Computed values

IrAl (Pm-3m), Ag migration by the vacancy mechanism, on Al's site, paired with a vacancy of Al / PBEsol on r2SCAN geometries (remark: not checked against measurements; may not be converged with the cell's size) / vacancy–solute binding energy, positive for attraction: -0.23 eV
hexagonal Pd2Si (No. 189), vacancy-mediated migration of W, replacing palladium, with a palladium-site vacancy as its partner / optB86b-vdW on r2SCAN geometries (remark: not checked against measurements) / vacancy–solute binding energy, positive for attraction: 0.23 eV
cubic ZrC (No. 225), vacancy-mediated migration of Ta, replacing zirconium, with a zirconium-site vacancy as its partner / DFT (r2SCAN) (remark: not checked against measurements) / vacancy–solute binding energy, positive for attraction: 0.18 eV
orthorhombic Mo2C (No. 60), vacancy-mediated migration of Ta, replacing molybdenum, paired with a molybdenum vacancy, with a < c < b / optB86b-vdW on r2SCAN geometries (remark: not checked against measurements) / vacancy–solute binding energy, positive for attraction: 0.02 eV
tetragonal MoSi2 (No. 139), vacancy-mediated migration of Zr, replacing molybdenum, with a molybdenum-site vacancy as its partner / RPBE on r2SCAN geometries (remark: not checked against measurements; may not be converged with the cell's size) / vacancy–solute binding energy, positive for attraction: 0.09 eV
RuSi (Pm-3m), Ge migration by the vacancy mechanism, on Si's site, paired with a vacancy of Si / DFT (r2SCAN) (remark: not checked against measurements) / vacancy–solute binding energy, positive for attraction: 0.09 eV
tetragonal TiTaN2 (No. 141), vacancy-mediated migration of Au, ordered compound, not a random alloy, X_N–V_N pair (X = migrating atom) / RPBE on r2SCAN geometries (remark: not checked against measurements) / vacancy–solute binding energy, positive for attraction: 0.45 eV
TiSi2 (Fddd), Bi migration by the vacancy mechanism, on Si's site, paired with a vacancy of Si, axes a < b < c / RPBE on r2SCAN geometries (remark: not checked against measurements) / vacancy–solute binding energy, positive for attraction: 0.75 eV